Computed values

crystal  space group  theory  calculated band gap [eV]
Mg2YRu2  I4/mmm  HSE06  0.0
SrCa3Te2S2  Cmmm, #65  r2SCANh+SOC  2.6